Calculated properties

Formula & Space group & Theory & net magnetic moment μ [Bohr magnetons per atom] \\
\hline
copper zinc oxide (Cu$_2$ZnO$_2$) & I4/mmm & r2SCAN & 0.00 \\
intermetallic RuPt$_2$ & P4/nmm & r²SCAN+rVV10 & 0.00 \\
YNbRu4Sn2 & P4/mmm & r2SCAN & 0.00 \\
Ta$_3$CsO$_8$ & R-3m & HSE06 & 0.00 \\
magnesium gallium silicide (Mg$_6$GaSi$_2$) & P$\bar{3}$m1 & r2SCAN & 0.00 \\
Sr$_3$La$_2$Ge$_2$S$_4$ & R$\bar{3}$m & r²SCAN+rVV10 & 0.00 \\
Sc$_2$Mg$_3$Ti$_2$B$_{12}$N & R3m & r2SCAN & 0.00 \\
CaTiTaVCo$_2$RuSb$_4$ & R3m & PBEsol & 0.00 \\
intermetallic La$_6$CuCd & P$\bar{6}$ & r2SCAN & 0.00 \\
intermetallic Fe$_2$VAl & F$\bar{4}$3m & r2SCAN & 0.80 \\
intermetallic La$_3$Ni & Pnma & PBEsol & 0.00 \\
LiCr2Te4 & Fd-3m & r2SCAN & 0.78 \\